formula & symmetry & case & method & remark & result \\
\hline
Zr3MoSi2 & Pmc21 & Cr substituting for Mo, 1 in 4 & r2SCAN & doubtful: it includes the strain energy of another functional's geometry & substitution energy E$_{sub}$ 0.97 eV \\
AlAs$_{5}$Ga$_{4}$InP & Cm & - & PBEsol & - & average electron effective mass 0.04 m0 \\
Ge$_{6}$Ni$_{6}$Y & P6/mmm & - & PBEsol & - & elastic constant C$_{33}$ 368.0 GPa; elastic constant C$_{44}$ 65.94 GPa; ν$_{H}$ 0.303; longitudinal acoustic velocity (polycrystalline average) 5.487 km/s; transverse sound velocity v$_{t}$ of the polycrystalline aggregate 2.914 km/s; θ$_{D}$ from the mean sound velocity 407.6 K \\
digallium pentatelluride & Cmc2$_{1}$ & - & PET-OMat-S+D3(BJ) (machine-learned potential) & - & Hill shear modulus 13.64 GPa; VRH-averaged elastic modulus E 33.88 GPa; ν$_{H}$ 0.242 \\
3R-CuO$_{2}$Y & - & Ba$_{Y}$, 1/7 substitution & r2SCAN & - & total magnetic moment per cell 1 μ_B; largest on-site spin moment 0.126 μ_B \\
Sc3Co2In4 & P-6 & - & PBEsol & - & average DOS within approximately ±0.4 eV of the Fermi level 0.611 states/eV per atom; spin polarization P close to the Fermi level -10.99 %; largest on-site spin moment 0.527 μ_B \\
Sr2Pd3AlSi4 & P-4m2 & neutral Si-on-Pd antisite (5-fold site), 30-atom cell, from the pure elements & optB88-vdW & doubtful: it includes the strain energy of another functional's geometry & E$_{f}$ 0.97 eV \\
CuNiPd & I4mm & - & EAM (force field) & without LO-TO splitting & highest phonon wavenumber at q = 0 (without LO–TO splitting) 235 1/cm \\
Mn4PdNi5 & Pmmm & - & HSE12 & doubtful: it relaxed to a cell whose proportions differ from the given one's by over 8% & computed band-gap energy 0.00 eV \\
MgO$_{4}$V$_{2}$ & I4$_{1}$/amd & Bi$_{Mg}$, 1/4 substitution & r2SCAN & not the ground state & average DOS within approximately ±0.4 eV of the Fermi level 0.379 states/eV per atom; spin polarization P close to the Fermi level 99.95 %; total magnetic moment per cell 17 μ_B; largest on-site spin moment 1.815 μ_B \\
FeNi$_{5}$Pd$_{2}$ (100) surface & I4/mmm & 9.1 Å thin film & HSE06 & doubtful: it includes the strain energy of another functional's geometry & surface energy γ 1.50 J/m² \\
HfN$_{4}$Ti$_{5}$ & P$\bar{1}$ & C$_{N}$ (next to 1 Hf and 5 Ti), 1/12 substitution & GAM & doubtful: it includes the strain energy of another functional's geometry & substitution energy E$_{sub}$ 1.39 eV \\
GeO$_{6}$Ti$_{2}$ (001) surface & P4$_{2}$/mnm & 13.2 Å thin film & HSE06 & - & E$_{vac}$ − E$_{VBM}$ 6.87 eV \\
Fe$_{2}$Ni$_{3}$Pd$_{3}$ & Pmmm & - & r2SCAN & - & average DOS within approximately ±0.4 eV of the Fermi level 0.644 states/eV per atom; spin polarization P close to the Fermi level -61.84 %; largest on-site spin moment 3.425 μ_B \\
Se$_{3}$Sn$_{3}$Te (001) surface & P2$_{1}$/m & 11.6 Å thin film & r2SCAN & - & average nearest-neighbor distance 2.750 Å; slab thickness between the outermost nuclei 8.909 Å; shortest interatomic contact 2.684 Å \\
Al$_{2}$NP & P1 & - & GW (G0W0@r2SCAN) & - & computed band-gap energy 1.21 eV \\